Calculated properties

formula  case  method  remark  result
Si(NH2)3-N(SiH3)2 + NH3 reaction in water (Si–N bond breaking, silicon nitride cluster model)  microsolvated by 3 extra waters, 1 mol/L etchant, associative route, not the most favorable path found  PBE0-D3(BJ)/SMD//B3LYP-D4  this method missed its lab check; ωB97M-V's Si-N barriers are far below those from measured etch rates  ΔG‡ at 25 °C (maximum rise in G from the reactants or any prior minimum) 119.5 kJ mol⁻¹
aqueous oxidation of the Si-Si bond of SiH2(SiH3)-SiH3 (a cluster model of silicon) by H2O2 with H3O⁺  +3 explicit H2O, [preassociated etchant] = 1 M, one-step oxidation  ωB97M-V/C-PCM//B3LYP-D4  this method missed its lab check; probably too high, as this functional overestimates saddles with a long O-O bond  ΔG‡ at 25 °C (maximum rise in G from the reactants or any prior minimum) 135.4 kJ mol⁻¹; log10 of the reaction rate per bond in 1/s from the Eyring equation at 25 °C with the preassociated etchant complex at 1 M -10.9
the aqueous oxidation of the Ge-Si bond of Ge(OSiH3)(SiH3)2-SiH3 (a cluster model of SiGe under its native oxide) by H2O2  3 further explicit waters, etchant at 1 mol/L, multistep oxidation  PBE0-D3(BJ)/SMD//B3LYP-D4  this method missed its lab check; ωB97M-V's barriers for Ge and SiGe are far above those from measured etch rates  ΔG‡ at 25 °C (maximum rise in G from the reactants or any prior minimum) 98.1 kJ mol⁻¹; base-10 logarithm of the per-bond Eyring rate in s⁻¹ at 25 °C and an etchant concentration of 1 mol L⁻¹ -4.4
aqueous oxidation of the Si-Si bond of Si(OSiH3)2(SiH3)-SiH3 (a cluster model of silicon under its native oxide) by HO2⁻  3 additional explicit water molecules, 1 M etchant, stepwise oxidation  PBE0-D3(BJ)/SMD//B3LYP-D4  this method missed its lab check; rough, as its top isn't a saddle  ΔG‡ at 25 °C (maximum rise in G from the reactants or any prior minimum) 29.2 kJ mol⁻¹; base-10 logarithm of the per-bond Eyring rate in s⁻¹ at 25 °C and an etchant concentration of 1 mol L⁻¹ 7.7